DFT results

Crystal  System  Method  Remark  Result
the reaction MoH2(EtCp)2* + H* → MoH2(EtCp)* + EtCpH* on Mo(110)  EtCpH: 1-ethylcyclopentadiene  harmonic transition-state theory on RPBE//rev-vdW-DF2  an adsorbate's ring lies on the surface, and has nearly left its metal; a much lower path may exist; only an estimate, as no saddle converged  log10 of the site-normalized forward rate constant in s⁻¹ at unit coverages, 200 °C -12.8; log10 of the site-normalized forward rate constant in s⁻¹ at unit coverages, 300 °C -8.2; log10 of the site-normalized forward rate constant in s⁻¹ at unit coverages, 400 °C -5.0
reaction Mo(C6H6)2* → Mo(cyclo[CCHCHCHCHCH])(C6H6)* + H* on Si-terminated tetragonal MoSi2(112) precovered with 3.6 N(CH3)2 per nm²  simulation cell of 1.65 nm² in the surface plane  harmonic transition-state theory on rev-vdW-DF2  this method missed its lab check on clean surfaces' barriers; the surface itself rearranges; may be too fast, as any rise to the separated fragments isn't counted  log10 of the forward rate constant in s⁻¹ at 200 °C -2.4; log10 of the forward rate constant in s⁻¹ at 300 °C 0.1; log10 of the forward rate constant in s⁻¹ at 400 °C 1.8; decadic logarithm of the reactive sticking coefficient at 300 °C in the absence of blocking by the layer -10.8
the reaction Ir(EtCp)(chd)* → Ir(cyclo[C(CHCH3)CHCHCHCH])(chd)* + H* on Ir(111) precovered with 3.7 NH per nm²  1.61 nm² cell, chd: 1,3-cyclohexadiene  harmonic transition-state theory on RPBE//rev-vdW-DF2  the layer has a lower arrangement that the search missed; the search may have missed a lower arrangement of the layer; may be too fast, as any rise to the separated fragments isn't counted; the reactant is unbound in this method, so this means little  log10 of the forward rate constant in s⁻¹ at 200 °C -5.3; log10 of the forward rate constant in s⁻¹ at 300 °C -2.1; log10 of the forward rate constant in s⁻¹ at 400 °C 0.1
surface reaction SiCl<sub>4</sub>(a) → SiCl<sub>3</sub>(a) + Cl(a) on the Si termination of Mo<sub>3</sub>Si(110) in the presence of 8.9 preadsorbed Si atoms per nm²  simulation cell of 1.35 nm² in the surface plane  harmonic transition-state theory on rev-vdW-DF2  this method missed its lab check on clean surfaces' barriers; may be too fast, as any rise to the separated fragments isn't counted  log10 of the forward rate constant in s⁻¹ at 200 °C 0.7; log10 of the forward rate constant in s⁻¹ at 300 °C 2.7; log10 of the forward rate constant in s⁻¹ at 400 °C 4.2; log10 of the reaction probability per incident gas molecule at 300 °C -9.1
CH<sub>3</sub>CH<sub>2</sub>I* decomposition to CH<sub>2</sub>CH<sub>2</sub>I* and H* on the (0001) face of ruthenium carrying 2.5 acetylacetonate groups per square nanometer  1.59 nm² cell, acac: acetylacetonate  harmonic transition-state theory on r²SCAN+rVV10//rev-vdW-DF2  the same calculation in rev-vdW-DF2 missed its lab check on clean surfaces' barriers; the barrier may be too high, as the path starts above the reactants' lowest state  log10 of the forward rate constant in s⁻¹ at 200 °C -10.0; log10 of the forward rate constant in s⁻¹ at 300 °C -6.1; log10 of the forward rate constant in s⁻¹ at 400 °C -3.4; decadic logarithm of the reactive sticking coefficient at 300 °C in the absence of blocking by the layer -8.1
conversion of surface-bound cyclo[CH<sub>2</sub>CHCHCHCHCHCHCH] to cyclo[CCHCH<sub>2</sub>CHCHCHCHCH] by O adatoms, with OH* as co-product, on Rh(100)  -  harmonic transition-state theory on RPBE//rev-vdW-DF2  -  log10 of the site-normalized forward rate constant in s⁻¹ at unit coverages, 200 °C 2.4; log10 of the site-normalized forward rate constant in s⁻¹ at unit coverages, 300 °C 4.1; log10 of the site-normalized forward rate constant in s⁻¹ at unit coverages, 400 °C 5.3; log10 of the reverse rate constant in s⁻¹ at 300 °C, per site at unit coverages 5.9
reaction AlH(EtCp)* → Al(EtCp)* + H* on Al-terminated NiAl(100)  -  harmonic transition-state theory on r²SCAN+rVV10//rev-vdW-DF2  the same calculation in rev-vdW-DF2 missed its lab check on barriers; an adsorbate's ring lies on the surface, and has nearly left its metal  log10 of the forward rate constant in s⁻¹ at 200 °C 6.6; log10 of the forward rate constant in s⁻¹ at 300 °C 7.8; log10 of the forward rate constant in s⁻¹ at 400 °C 8.7; log10 of the reverse rate constant in s⁻¹ at 300 °C, per site at unit coverages 8.3
reaction Cu(dmap)2* → Cu(dmap)* + dmap* on Al-terminated θ-CuAl2(001) precovered with 5.5 C2H5 per nm²  1.83 nm² cell, dmap: 1-dimethylamino-2-propoxide  harmonic transition-state theory on r²SCAN+rVV10//rev-vdW-DF2  the same calculation in rev-vdW-DF2 missed its lab check on clean surfaces' barriers; the surface itself rearranges; the layer rearranges into a higher form than its reference, and a lower one may exist; an adsorbed state may be short-lived; it may split as it lands; may be too fast, as any rise to the separated fragments isn't counted  log10 of the forward rate constant in s⁻¹ at 200 °C 3.4; log10 of the forward rate constant in s⁻¹ at 300 °C 5.0; log10 of the forward rate constant in s⁻¹ at 400 °C 6.0
reaction Hf(CH3)2Cp2* → Hf(CH2)(CH3)Cp2* + H* on Hf/N-terminated HfN(100)  -  harmonic transition-state theory on RPBE//rev-vdW-DF2  an adsorbed state has a lower form, perhaps behind a barrier; the barrier may be too low, as DFT didn't follow the whole path; the reactant is unbound in this method, so this means little  log10 of the forward rate constant in s⁻¹ at 200 °C -1.4; log10 of the forward rate constant in s⁻¹ at 300 °C 0.9; log10 of the forward rate constant in s⁻¹ at 400 °C 2.5
reaction Ti(CH3CH(CH2)CH3)CpCl2* → Ti(CH3C(CH2)CH3)CpCl2* + H* on Al-terminated Al3Ti(110)  -  harmonic transition-state theory on RPBE//rev-vdW-DF2  an adsorbate's ring lies on the surface, and has nearly left its metal; the barrier may be too low, as DFT didn't follow the whole path  log10 of the forward rate constant in s⁻¹ at 200 °C 6.4; log10 of the forward rate constant in s⁻¹ at 300 °C 7.5; log10 of the forward rate constant in s⁻¹ at 400 °C 8.3
bond scission of adsorbed CH<sub>2</sub>CH(CH<sub>2</sub>)O that gives CH<sub>2</sub>CH(CH)O* and H* on platinum (111)  -  harmonic transition-state theory on optB88-vdW//rev-vdW-DF2  the same calculation in rev-vdW-DF2 missed its lab check on barriers  log10 of the forward rate constant in s⁻¹ at 200 °C 2.0; log10 of the forward rate constant in s⁻¹ at 300 °C 3.9; log10 of the forward rate constant in s⁻¹ at 400 °C 5.3; log10 of the reverse rate constant in s⁻¹ at 300 °C, per site at unit coverages 8.4
reaction RhCl(CO)2* → RhCl(CO)* + CO* on Si-terminated MnP-type RhSi(011) (axes b < a < c) precovered with 20.2 Rh per nm²  simulation cell of 1.58 nm² in the surface plane  harmonic transition-state theory on optB88-vdW//rev-vdW-DF2  the same calculation in rev-vdW-DF2 missed its lab check on clean surfaces' barriers; the surface itself rearranges; an adsorbed state may be short-lived; it may split as it lands; may be too fast, as any rise to the separated fragments isn't counted  log10 of the forward rate constant in s⁻¹ at 200 °C 11.1; log10 of the forward rate constant in s⁻¹ at 300 °C 11.4; log10 of the forward rate constant in s⁻¹ at 400 °C 11.6